First-principles data

magnesium oxide (MgO) in Fm-3m, #225 by r2SCAN -> average Bader volume of Mg 4.5 Å³, average Bader volume of O 14.1 Å³
ZnSmCsTe3 in Cmcm, #63 by r2SCAN+rVV10 -> average Bader volume of Cs 39.2 Å³, average Bader volume of Sm 19.6 Å³, average Bader volume of Zn 16.7 Å³, average Bader volume of Te 47.6 Å³
Ga4ZrY in Immm, #71 by r2SCAN -> average Bader volume of Y 15.8 Å³, average Bader volume of Zr 17.1 Å³, average Bader volume of Ga 20.4 Å³
Sn2Co2Hf7 in Imm2, #44 by r2SCAN -> average Bader volume of Hf 17.6 Å³, average Bader volume of Co 20.9 Å³, average Bader volume of Sn 29.4 Å³